Computed values

Q: What does DFT-PBEsol give for tetragonal C1 N1 Ti2 (P4/mmm, #123) (at the lattice parameters of Zr2CN)?
A: The elastic Debye temperature θ_D is 657.4 K.